First-principles data

| compound | system | method | remark | result |
|---|---|---|---|---|
| cubic BAs | (C(As) + C(As)) complex, charge 0, Cs symmetry, local vibrational mode: the 11th highest of 12 found about its light atoms, in a phonon gap | r²SCAN | the structure may be metastable in r2SCAN; further local modes may be missing | fractional contribution to the mode's kinetic energy from the defect carbon atom whose nearest boron neighbour is further away 0.32; kinetic energy fraction of the mode localized on the larger contributor of the 2 B neighbors at 1.62 Å from the defect C 0.23; lesser of the fractional contributions to the mode kinetic energy from the 2 B neighbours 1.62 Å away from the C of the defect 0.19; mode KE fraction on one B (1.63 Å from defect C) 0.09; misalignment angle of the C motion relative to ⟨110⟩, defect C with the longer C–B nearest-neighbour distance 12 deg |
| Ge(110) with one H on every top Ge atom after H→Cl exchange of 4.4 per nm² | removal of one surface atom as GeCl4(g), periodic surface cell, 1.36 nm² in area | rev-vdW-DF2//r2SCAN+rVV10 | not checked against measurements; an upper bound | removal energy of the most easily removed site found, with surface species providing any ligands 4.38 eV |
| amorphous In-Ga-Zn oxide (In:Ga:Zn = 1:4:1) | O atom (of those within 4 Å) whose 1s level changes most at an O vacancy (charge +2) | LAK with a full core hole on r2SCAN geometries | such values missed their lab check; a learned potential made the glass; most sites include a lasting rearrangement of the glass | shift of the intensity-weighted mean energy of the oxygen K-edge absorption from the same atom's defect-free value, averaged across the 3 sites where the absorber is bound to 1 Ga and 2 Zn 0.08 eV; shift of the intensity-weighted mean energy of the oxygen K-edge absorption from the same atom's defect-free value, averaged across the 3 sites where the absorber is bound to 2 In and 2 Ga -0.21 eV; shift of the intensity-weighted mean energy of the oxygen K-edge absorption from the same atom's defect-free value, averaged across the 5 sites where the absorber is bound to 1 In and 2 Ga 0.19 eV; site-matched ΔE_c of the O K edge relative to the pristine host, averaged over 3 sites bonded to 1 In, 1 Ga and 1 Zn -0.36 eV |
| reaction Rh(cod)(Cp)* → Rh(cyclo[CCHCHCHCH])(cod)* + H* on Rh(111) precovered with 7.6 CO per nm² | 1.57 nm² cell, cod: 1,5-cyclooctadiene | harmonic transition-state theory on optB88-vdW//rev-vdW-DF2 | the same calculation in rev-vdW-DF2 missed its lab check on clean surfaces' barriers; any barrier to entering the layer is left out; may be too fast, as any rise to the separated fragments isn't counted | base-10 logarithm of the reaction probability per incident gas molecule at 300 °C, if not blocked by the layer 0.0 |